First-principles data

La3N2S [P-3m1], (11-20) surface, 9.5 Å film / HSE06 (remark: doubtful: it includes the strain energy of another functional's geometry) / γ_surf: 1.15 J/m2
LaAuSn [P63mc], (11-20) surface, 9.5 Å film / HSE03 (remark: doubtful: it includes the strain energy of another functional's geometry) / γ_surf: 1.10 J/m2
NiAsS [Pca21], (010) surface, 16.8 Å film / LDA (remark: doubtful: it includes the strain energy of another functional's geometry) / γ_surf: 1.04 J/m2
Zr6In2N [Fm-3m], (111)-oriented surface, 10.3 Å thick / r²SCAN / γ_surf: 1.66 J/m2
ZrTiPd [P4/nmm], (100)-oriented surface, 7.9 Å thick / r2SCAN+rVV10 (remark: doubtful: it includes the strain energy of another functional's geometry) / γ_surf: 2.29 J/m2
Ag4Al3 [Cm], (010)-oriented surface, 4.4 Å thick / r²SCAN / γ_surf: 1.05 J/m2
Pd2CuAl3 [P-3m1], (11-20)-oriented surface, 8.5 Å thick / PET-OMat-S (machine-learned potential) / γ_surf: 1.04 J/m2
BaSrCdAs2 [Cmc21], (100)-oriented surface, 6.7 Å thick / r²SCAN / γ_surf: 0.87 J/m2
CaLaZnIn [F-43m], (110)-oriented surface, 5.3 Å thick / HSE06 (remark: doubtful: it includes the strain energy of another functional's geometry) / γ_surf: 0.74 J/m2
Sc2RhGa3 [P63/mmc], (10-10)-oriented surface, 4.5 Å thick / HSE06 (remark: doubtful: it includes the strain energy of another functional's geometry) / γ_surf: 1.39 J/m2
Sr3MgIn [Cmcm], (001)-oriented surface, 8.7 Å thick / PBEsol / γ_surf: 0.54 J/m2
ordered Zr0.75Ti0.25Rh [P4/mmm], (110)-oriented surface, 8.8 Å thick / PBEsol / γ_surf: 1.79 J/m2